| compound | symmetry | case | method | remark | result | measured |
|---|---|---|---|---|---|---|
| 1T-HfS₂ | - | +2% uniaxial strain along [1-100], other dimensions held | HSE06@PBE | - | calculated band gap 1.78 eV | unstrained HfS2 (P-3m1): band gap 1.96 eV |
| AsSbSeTe₂ | - | 2D form | PBE | - | mean in-plane Young's modulus of the sheet 6.67 N/m | - |
| Sc₅YN₆ | C2/m, No. 12 | - | RPBE | doubtful: it includes the strain energy of another functional's geometry | formation energy -1.89 eV per atom | - |
| TaPt₃Se₈ | P2/m, No. 10 | - | PBE+D3(BJ) | - | calculated band gap 0.00 eV | - |
| YGaO₃ | P6₃/mmc, No. 194 | - | TPSS | doubtful: it includes the strain energy of another functional's geometry | formation energy -2.80 eV per atom | - |
| 1T-PtSe₂ | - | +2% biaxial strain in the (0001) plane | vdW-DF-cx | - | lowest optical phonon at the zone centre (negative if imaginary) 156.5 cm⁻¹ | - |
| Pt | - | - | r2SCAN | - | density of states within about 0.2 eV of the Fermi level 1.742 states/eV per atom; mean Fermi velocity 4.294 10⁵ m/s; shear modulus (Hill average) 54.00 GPa; Young's modulus (Hill average) 151.9 GPa; elastic constant C11 331.7 GPa; elastic constant C12 242.9 GPa | shear modulus 61 GPa (polycrystal, 291 K, pure, cast), Young's modulus 168 GPa (fcc), C11 346.7 GPa (cubic, single crystal), C12 251 GPa (cubic, single crystal, 298 K) |
| Hf₂NbVSi₄ | Pmmm, No. 47 | on the lattice of Ti2NbVSi4 | PBE | - | calculated band gap 0.00 eV | - |